Relaxed structures from a DFT study of Au at the Σ11 (332)[1-10] symmetric tilt grain boundary in bcc Mo

They can include metastable forms and reference structures, such as a clean host or a free molecule. Learned potentials proposed many of the starting structures, and made any amorphous part.

A periodic cell (AuMo151), relaxed in r2SCAN with the first 24 atoms held:
152
Lattice="8.9117 5.225 0 -8.9117 5.225 0 0 0 25.9668" pbc="T T T"
Mo 0 1.098 0.653
Mo -4.456 6.323 0.653
Mo 0 6.323 0.653
Mo 4.456 6.323 0.653
Mo -6.684 4.911 0.96
Mo -2.228 4.911 0.96
Mo 2.228 4.911 0.96
Mo 6.684 4.911 0.96
Mo -4.456 3.46 1.868
Mo 0 3.46 1.868
Mo 4.456 3.46 1.868
Mo 0 8.685 1.868
Mo 0 0.848 24.099
Mo -4.456 6.073 24.099
Mo 0 6.073 24.099
Mo 4.456 6.073 24.099
Mo -2.228 2.299 25.007
Mo 2.228 2.299 25.007
Mo -2.228 7.524 25.007
Mo 2.228 7.524 25.007
Mo -4.456 3.711 25.314
Mo 0 3.711 25.314
Mo 4.456 3.711 25.314
Mo 0 8.936 25.314
Mo -2.228 2.03 2.455
Mo 2.226 2.032 2.454
Mo -2.226 7.256 2.454
Mo 2.228 7.255 2.456
Mo -0.001 0.586 3.147
Mo -4.455 5.809 3.148
Mo 0.003 5.811 3.148
Mo 4.457 5.811 3.148
Mo -6.686 4.402 3.783
Mo -2.225 4.403 3.784
Mo 2.225 4.405 3.787
Mo 6.689 4.405 3.788
Mo -4.455 2.97 4.494
Mo 0.002 2.97 4.494
Mo 4.458 2.975 4.475
Mo 0 8.195 4.493
Mo -2.223 1.55 5.141
Mo 2.224 1.547 5.132
Mo -2.218 6.772 5.132
Mo 2.231 6.774 5.142
Mo 0.013 0.122 5.833
Mo -4.453 5.333 5.811
Mo -0.008 5.348 5.833
Mo 4.458 5.346 5.818
Mo -2.217 3.918 6.484
Mo 2.226 3.921 6.489
Mo -2.218 9.146 6.49
Mo 2.224 9.142 6.484
Mo -4.452 7.737 7.056
Mo 0.007 2.489 7.168
Mo 0.004 7.715 7.167
Mo 4.462 7.681 7.161
Mo 2.231 6.293 7.844
Mo 6.689 6.293 7.845
Mo -6.651 6.303 7.871
Mo -2.254 6.303 7.87
Mo -4.449 4.787 8.439
Mo 4.462 4.814 8.511
Mo -0.008 4.871 8.497
Mo 0.02 10.095 8.496
Mo -2.217 3.429 9.196
Mo 2.182 3.472 9.2
Mo -2.168 8.697 9.202
Mo 2.231 8.655 9.196
Au -4.45 7.206 9.715
Mo 0.001 2.029 9.847
Mo 4.461 7.244 9.841
Mo 0.011 7.254 9.846
Mo 2.238 5.809 10.531
Mo 6.69 5.807 10.531
Mo -6.726 5.805 10.566
Mo -2.172 5.804 10.567
Mo -4.447 4.415 11.071
Mo 0.01 4.386 11.139
Mo 0.007 9.609 11.139
Mo 4.462 4.397 11.158
Mo -2.228 2.95 12.009
Mo 2.215 2.919 12.036
Mo -2.204 8.145 12.034
Mo 2.238 8.172 12.007
Mo 4.463 6.777 12.332
Mo -0.015 1.526 12.354
Mo -4.449 6.679 12.391
Mo 0.026 6.75 12.355
Mo -4.46 4.138 13.61
Mo 0.004 4.119 13.649
Mo 4.456 4.138 13.63
Mo -0.007 9.345 13.65
Mo -6.687 5.539 13.946
Mo -2.228 5.537 13.945
Mo 2.231 5.543 13.951
Mo 6.679 5.544 13.953
Mo 0.004 1.759 14.87
Mo -4.459 7 14.864
Mo -0.012 6.984 14.87
Mo 4.452 6.994 14.855
Mo -2.233 3.194 15.437
Mo 2.228 3.2 15.446
Mo -2.232 8.424 15.446
Mo 2.228 8.419 15.438
Mo -4.457 4.64 16.131
Mo -0.002 4.64 16.143
Mo 4.455 4.645 16.137
Mo -0.001 9.865 16.144
Mo -6.685 6.049 16.776
Mo -2.234 6.048 16.777
Mo 2.225 6.051 16.774
Mo 6.68 6.051 16.774
Mo -0.001 2.256 17.484
Mo -4.457 7.481 17.484
Mo -0.001 7.481 17.484
Mo 4.455 7.481 17.479
Mo -2.232 3.68 18.128
Mo 2.226 3.679 18.131
Mo -2.232 8.904 18.131
Mo 2.227 8.904 18.129
Mo -4.457 5.107 18.807
Mo -0.002 5.106 18.808
Mo 4.455 5.108 18.807
Mo -0.001 10.332 18.808
Mo -2.23 1.308 19.479
Mo 2.226 1.308 19.48
Mo -2.229 6.533 19.48
Mo 2.227 6.533 19.478
Mo -4.458 2.734 20.151
Mo -0.002 2.733 20.151
Mo 4.454 2.733 20.151
Mo -0.002 7.958 20.151
Mo -6.684 4.162 20.828
Mo -2.229 4.162 20.828
Mo 2.227 4.162 20.828
Mo 6.683 4.162 20.828
Mo -0.003 0.36 21.477
Mo -4.458 5.585 21.476
Mo -0.001 5.585 21.477
Mo 4.453 5.585 21.476
Mo -2.228 1.791 22.184
Mo 2.228 1.791 22.185
Mo -2.228 7.016 22.185
Mo 2.228 7.016 22.184
Mo -4.458 3.199 22.82
Mo -0.002 3.199 22.82
Mo 4.455 3.2 22.82
Mo -0.001 8.424 22.82
Mo -6.685 4.645 23.515
Mo -2.229 4.645 23.514
Mo 2.228 4.645 23.515
Mo 6.683 4.645 23.516

A slab (AuMo151), relaxed in r2SCAN with the first 24 atoms held:
152
Lattice="8.9117 5.225 0 -8.9117 5.225 0 0 0 37.54" pbc="T T F"
Mo -0.002 0.821 16.909
Mo -4.458 6.046 16.909
Mo -0.002 6.046 16.909
Mo 4.454 6.046 16.909
Mo -2.23 2.281 17.808
Mo 2.226 2.281 17.808
Mo -2.23 7.506 17.808
Mo 2.226 7.506 17.808
Mo -4.458 3.699 18.123
Mo -0.002 3.699 18.123
Mo 4.454 3.699 18.123
Mo -0.002 8.924 18.123
Mo -0.002 1.111 19.419
Mo -4.458 6.336 19.419
Mo -0.002 6.336 19.419
Mo 4.454 6.336 19.419
Mo -6.686 4.928 19.713
Mo -2.23 4.928 19.713
Mo 2.226 4.928 19.713
Mo 6.682 4.928 19.713
Mo -4.458 3.476 20.641
Mo -0.002 3.476 20.641
Mo 4.454 3.476 20.641
Mo -0.002 8.701 20.641
Mo -4.458 4.199 6.486
Mo -0.002 4.199 6.487
Mo 4.453 4.199 6.486
Mo -0.002 9.424 6.487
Mo -6.687 5.54 7.046
Mo -2.231 5.54 7.046
Mo 2.225 5.54 7.046
Mo 6.681 5.54 7.046
Mo -0.002 1.807 7.62
Mo -4.458 7.032 7.62
Mo -0.002 7.032 7.62
Mo 4.454 7.032 7.62
Mo -2.228 3.154 8.18
Mo 2.228 3.154 8.18
Mo -2.228 8.379 8.18
Mo 2.228 8.379 8.18
Mo -4.457 4.621 8.909
Mo -0.001 4.621 8.909
Mo 4.455 4.621 8.909
Mo -0.001 9.846 8.909
Mo -6.685 6.01 9.569
Mo -2.229 6.01 9.569
Mo 2.227 6.01 9.569
Mo 6.682 6.01 9.569
Mo 0 2.244 10.251
Mo -4.456 7.469 10.251
Mo 0 7.469 10.251
Mo 4.455 7.469 10.251
Mo -2.231 3.654 10.927
Mo 2.225 3.654 10.927
Mo -2.231 8.879 10.927
Mo 2.225 8.879 10.927
Mo -4.457 5.084 11.63
Mo -0.001 5.084 11.63
Mo 4.455 5.084 11.63
Mo -0.001 10.309 11.63
Mo -6.686 6.516 12.287
Mo -2.23 6.516 12.287
Mo 2.226 6.516 12.287
Mo 6.681 6.516 12.287
Mo -4.459 2.72 12.956
Mo -0.003 2.72 12.956
Mo 4.453 2.719 12.955
Mo -0.003 7.944 12.955
Mo -6.686 4.139 13.64
Mo -2.23 4.139 13.64
Mo 2.226 4.138 13.64
Mo 6.682 4.138 13.64
Mo -0.003 0.335 14.275
Mo -4.459 5.56 14.276
Mo -0.003 5.56 14.275
Mo 4.453 5.56 14.276
Mo -2.23 1.765 14.979
Mo 2.226 1.766 14.979
Mo -2.23 6.991 14.979
Mo 2.226 6.99 14.979
Mo -4.459 3.174 15.619
Mo -0.003 3.174 15.62
Mo 4.453 3.174 15.62
Mo -0.003 8.399 15.62
Mo -6.687 4.621 16.31
Mo -2.231 4.621 16.31
Mo 2.225 4.622 16.31
Mo 6.681 4.621 16.31
Mo -2.231 2.044 21.227
Mo 2.225 2.043 21.223
Mo -2.231 7.268 21.222
Mo 2.225 7.27 21.228
Mo -0.001 0.599 21.923
Mo -4.46 5.821 21.921
Mo -0.006 5.825 21.923
Mo 4.452 5.824 21.919
Mo -6.686 4.416 22.56
Mo -2.231 4.417 22.561
Mo 2.224 4.415 22.56
Mo 6.683 4.415 22.56
Mo -4.458 2.983 23.266
Mo -0.003 2.985 23.261
Mo 4.453 2.987 23.255
Mo -0.004 8.21 23.262
Mo -2.232 1.562 23.896
Mo 2.234 1.567 23.906
Mo -2.238 6.791 23.906
Mo 2.227 6.787 23.898
Mo -0.001 0.146 24.582
Mo -4.46 5.369 24.587
Mo -0.003 5.37 24.583
Mo 4.453 5.357 24.584
Mo -6.687 3.938 25.25
Mo -2.23 3.939 25.252
Mo 2.223 3.938 25.255
Mo 6.682 3.937 25.257
Mo -0.003 2.506 25.904
Mo -4.457 7.735 25.933
Mo -0.001 7.732 25.903
Mo 4.455 7.734 25.912
Mo -6.687 6.3 26.614
Mo -2.23 6.301 26.614
Mo 2.231 6.299 26.611
Mo 6.677 6.3 26.609
Mo -4.457 4.885 27.292
Mo -0.006 4.895 27.29
Mo 4.454 4.881 27.29
Mo 0.006 10.118 27.291
Mo -2.228 3.44 27.965
Mo 2.208 3.431 27.985
Mo -2.209 8.658 27.985
Mo 2.225 8.662 27.964
Mo -0.008 2.037 28.611
Mo -4.456 7.252 28.588
Mo 0.003 7.261 28.612
Mo 4.457 7.253 28.632
Mo 6.667 5.804 29.348
Mo -6.635 5.832 29.375
Mo -2.278 5.832 29.373
Mo 2.242 5.804 29.352
Mo -4.458 4.401 29.9
Mo 4.456 4.432 29.915
Mo -0.003 4.468 29.911
Mo -0.002 9.694 29.911
Mo -2.228 2.974 30.482
Mo 2.106 3.001 30.503
Mo -2.108 8.229 30.505
Mo 2.223 8.197 30.48
Mo -0.028 1.631 31.046
Mo 0.018 6.857 31.046
Mo 4.454 6.824 31.055
Au -4.456 6.949 31.268

A slab (AuMo152), relaxed in r2SCAN with the first 24 atoms held:
153
Lattice="8.9117 5.225 0 -8.9117 5.225 0 0 0 37.54" pbc="T T F"
Mo -0.002 0.821 16.909
Mo -4.458 6.046 16.909
Mo -0.002 6.046 16.909
Mo 4.454 6.046 16.909
Mo -2.23 2.281 17.808
Mo 2.226 2.281 17.808
Mo -2.23 7.506 17.808
Mo 2.226 7.506 17.808
Mo -4.458 3.699 18.123
Mo -0.002 3.699 18.123
Mo 4.454 3.699 18.123
Mo -0.002 8.924 18.123
Mo -0.002 1.111 19.419
Mo -4.458 6.336 19.419
Mo -0.002 6.336 19.419
Mo 4.454 6.336 19.419
Mo -6.686 4.928 19.713
Mo -2.23 4.928 19.713
Mo 2.226 4.928 19.713
Mo 6.682 4.928 19.713
Mo -4.458 3.476 20.641
Mo -0.002 3.476 20.641
Mo 4.454 3.476 20.641
Mo -0.002 8.701 20.641
Mo -4.458 4.199 6.487
Mo -0.002 4.199 6.487
Mo 4.453 4.199 6.487
Mo -0.002 9.424 6.487
Mo -6.687 5.54 7.046
Mo -2.231 5.54 7.046
Mo 2.225 5.54 7.046
Mo 6.681 5.54 7.046
Mo -0.002 1.807 7.62
Mo -4.458 7.032 7.62
Mo -0.002 7.032 7.62
Mo 4.454 7.032 7.62
Mo -2.228 3.155 8.18
Mo 2.228 3.155 8.18
Mo -2.228 8.38 8.18
Mo 2.228 8.38 8.18
Mo -4.457 4.621 8.91
Mo -0.001 4.622 8.91
Mo 4.455 4.621 8.91
Mo -0.001 9.846 8.91
Mo -6.685 6.01 9.569
Mo -2.229 6.01 9.569
Mo 2.227 6.01 9.569
Mo 6.682 6.01 9.569
Mo 0 2.244 10.252
Mo -4.456 7.469 10.251
Mo 0 7.469 10.251
Mo 4.456 7.469 10.251
Mo -2.231 3.654 10.927
Mo 2.225 3.654 10.927
Mo -2.231 8.879 10.927
Mo 2.225 8.879 10.927
Mo -4.457 5.084 11.63
Mo -0.001 5.084 11.63
Mo 4.455 5.084 11.63
Mo -0.001 10.309 11.63
Mo -6.686 6.516 12.287
Mo -2.231 6.516 12.287
Mo 2.225 6.516 12.287
Mo 6.681 6.516 12.287
Mo -4.459 2.72 12.956
Mo -0.003 2.72 12.956
Mo 4.453 2.72 12.956
Mo -0.003 7.945 12.956
Mo -6.686 4.139 13.64
Mo -2.23 4.139 13.64
Mo 2.226 4.139 13.64
Mo 6.682 4.139 13.64
Mo -0.003 0.335 14.276
Mo -4.459 5.56 14.276
Mo -0.003 5.561 14.276
Mo 4.453 5.56 14.276
Mo -2.23 1.765 14.979
Mo 2.226 1.765 14.979
Mo -2.23 6.991 14.979
Mo 2.226 6.991 14.979
Mo -4.459 3.174 15.619
Mo -0.003 3.173 15.62
Mo 4.453 3.173 15.62
Mo -0.003 8.398 15.62
Mo -6.687 4.621 16.31
Mo -2.231 4.621 16.31
Mo 2.225 4.621 16.31
Mo 6.681 4.621 16.31
Mo -2.231 2.046 21.228
Mo 2.225 2.045 21.228
Mo -2.232 7.27 21.227
Mo 2.225 7.27 21.227
Mo -0.003 0.598 21.921
Mo -4.46 5.823 21.92
Mo -0.003 5.822 21.919
Mo 4.453 5.822 21.921
Mo -6.687 4.415 22.56
Mo -2.23 4.414 22.56
Mo 2.225 4.414 22.561
Mo 6.681 4.416 22.56
Mo -4.459 2.984 23.265
Mo -0.003 2.984 23.266
Mo 4.453 2.984 23.265
Mo -0.003 8.209 23.264
Mo -2.23 1.562 23.899
Mo 2.225 1.562 23.899
Mo -2.23 6.788 23.898
Mo 2.226 6.788 23.897
Mo -0.004 0.142 24.585
Mo -4.46 5.366 24.583
Mo -0.003 5.368 24.587
Mo 4.455 5.367 24.584
Mo -6.689 3.939 25.255
Mo -2.233 3.936 25.257
Mo 2.228 3.938 25.253
Mo 6.682 3.939 25.256
Mo -0.001 2.506 25.912
Mo -4.457 7.731 25.912
Mo -0.002 7.736 25.914
Mo 4.454 7.731 25.91
Mo -6.688 6.301 26.615
Mo -2.235 6.302 26.611
Mo 2.229 6.301 26.61
Mo 6.683 6.302 26.617
Mo -4.462 4.888 27.286
Mo 0.004 4.898 27.261
Mo 4.46 4.891 27.291
Mo -0.001 10.116 27.298
Mo -2.236 3.434 27.964
Mo 2.233 3.428 27.969
Mo -2.225 8.66 27.975
Mo 2.224 8.656 27.976
Mo -0.004 2.049 28.638
Mo -4.464 7.267 28.633
Mo -0.001 7.263 28.623
Mo 4.464 7.268 28.632
Mo -2.233 5.81 29.324
Mo 2.23 5.809 29.342
Mo -6.685 5.796 29.366
Mo 6.69 5.801 29.375
Mo -4.456 4.454 29.921
Mo 0.021 4.462 29.895
Mo 4.457 4.457 29.923
Mo 0.004 9.67 29.939
Mo -2.27 2.973 30.539
Mo 2.247 2.962 30.511
Mo -2.221 8.168 30.492
Mo 2.219 8.168 30.495
Mo 0.009 1.642 31.062
Mo -4.454 6.844 31.062
Mo -0.016 6.775 31.075
Mo 4.458 6.847 31.068
Au -0.587 4.107 32.464

A slab (AuMo151), relaxed in r2SCAN with the first 24 atoms held:
152
Lattice="8.9117 5.225 0 -8.9117 5.225 0 0 0 37.54" pbc="T T F"
Mo -0.002 0.821 16.909
Mo -4.458 6.046 16.909
Mo -0.002 6.046 16.909
Mo 4.454 6.046 16.909
Mo -2.23 2.281 17.808
Mo 2.226 2.281 17.808
Mo -2.23 7.506 17.808
Mo 2.226 7.506 17.808
Mo -4.458 3.699 18.123
Mo -0.002 3.699 18.123
Mo 4.454 3.699 18.123
Mo -0.002 8.924 18.123
Mo -0.002 1.111 19.419
Mo -4.458 6.336 19.419
Mo -0.002 6.336 19.419
Mo 4.454 6.336 19.419
Mo -6.686 4.928 19.713
Mo -2.23 4.928 19.713
Mo 2.226 4.928 19.713
Mo 6.682 4.928 19.713
Mo -4.458 3.476 20.641
Mo -0.002 3.476 20.641
Mo 4.454 3.476 20.641
Mo -0.002 8.701 20.641
Au -5.029 6.681 5.076
Mo 4.439 4.124 6.464
Mo -4.448 4.216 6.479
Mo 0 4.196 6.478
Mo 0.003 9.423 6.472
Mo -6.725 5.549 6.999
Mo -2.209 5.537 7.027
Mo 2.234 5.52 7.048
Mo 6.675 5.519 7.045
Mo -0.001 1.804 7.618
Mo -4.435 7.036 7.646
Mo 0.001 7.033 7.616
Mo 4.459 7.018 7.601
Mo -2.23 3.147 8.174
Mo 2.222 3.159 8.214
Mo -2.227 8.384 8.197
Mo 2.233 8.376 8.164
Mo -4.461 4.623 8.902
Mo -0.008 4.618 8.906
Mo 4.454 4.613 8.916
Mo 0.008 9.845 8.907
Mo -6.694 6.009 9.576
Mo -2.223 6.003 9.571
Mo 2.23 6.01 9.565
Mo 6.679 6.006 9.564
Mo 0.004 7.467 10.249
Mo 4.455 7.466 10.243
Mo -0.007 2.239 10.254
Mo -4.453 7.473 10.279
Mo -2.233 3.651 10.924
Mo 2.22 3.652 10.927
Mo -2.227 8.877 10.928
Mo 2.227 8.877 10.922
Mo -4.457 5.081 11.628
Mo -0.002 5.082 11.628
Mo 4.454 5.086 11.626
Mo -0.002 10.306 11.63
Mo -6.689 6.511 12.283
Mo -2.228 6.513 12.287
Mo 2.226 6.514 12.284
Mo 6.679 6.514 12.285
Mo -4.46 2.717 12.954
Mo -0.004 2.716 12.956
Mo 4.452 2.718 12.952
Mo -0.002 7.942 12.955
Mo -6.685 4.136 13.64
Mo -2.231 4.137 13.64
Mo 2.226 4.137 13.64
Mo 6.681 4.138 13.642
Mo -0.003 0.334 14.276
Mo -4.459 5.559 14.275
Mo -0.003 5.559 14.276
Mo 4.452 5.559 14.277
Mo -2.231 1.765 14.979
Mo 2.226 1.764 14.98
Mo -2.231 6.989 14.979
Mo 2.226 6.991 14.98
Mo -4.459 3.173 15.619
Mo -0.003 3.173 15.62
Mo 4.452 3.172 15.622
Mo -0.003 8.398 15.62
Mo -6.687 4.622 16.311
Mo -2.23 4.621 16.31
Mo 2.224 4.621 16.311
Mo 6.682 4.621 16.311
Mo -2.231 2.045 21.228
Mo 2.225 2.044 21.229
Mo -2.231 7.269 21.227
Mo 2.225 7.271 21.228
Mo -0.001 0.6 21.923
Mo -4.46 5.822 21.92
Mo -0.005 5.825 21.923
Mo 4.452 5.826 21.92
Mo -6.687 4.417 22.56
Mo -2.23 4.417 22.56
Mo 2.223 4.416 22.56
Mo 6.683 4.416 22.561
Mo -4.458 2.985 23.266
Mo -0.004 2.986 23.261
Mo 4.453 2.989 23.255
Mo -0.004 8.212 23.261
Mo -2.233 1.565 23.895
Mo 2.236 1.569 23.905
Mo -2.24 6.793 23.904
Mo 2.227 6.791 23.897
Mo 0.001 0.148 24.585
Mo -4.46 5.373 24.584
Mo -0.005 5.373 24.585
Mo 4.453 5.357 24.58
Mo -6.688 3.941 25.249
Mo -2.229 3.942 25.249
Mo 2.226 3.941 25.247
Mo 6.679 3.94 25.249
Mo -0.002 2.507 25.902
Mo -4.457 7.732 25.948
Mo -0.002 7.734 25.901
Mo 4.455 7.736 25.913
Mo -6.673 6.308 26.624
Mo -2.242 6.308 26.624
Mo 2.231 6.308 26.609
Mo 6.677 6.308 26.607
Mo -4.457 4.893 27.284
Mo 0.006 4.893 27.284
Mo 4.454 4.876 27.294
Mo -0.006 10.117 27.284
Mo -2.218 3.444 27.965
Mo 2.218 3.437 27.975
Mo -2.219 8.664 27.976
Mo 2.215 8.666 27.963
Mo -0.002 2.039 28.617
Mo -0.002 7.263 28.618
Mo 4.457 7.287 28.633
Mo -4.455 7.246 28.738
Mo -6.641 5.841 29.324
Mo -2.273 5.838 29.325
Mo 2.235 5.819 29.348
Mo 6.675 5.821 29.345
Mo -4.459 4.439 29.868
Mo 0.018 4.462 29.907
Mo 4.456 4.45 29.875
Mo -0.022 9.688 29.907
Mo -2.218 2.973 30.478
Mo 2.186 3.003 30.457
Mo -2.191 8.23 30.457
Mo 2.215 8.198 30.477
Mo -0.025 1.613 31.031
Mo 0.016 6.839 31.03
Mo 4.453 6.826 31.04
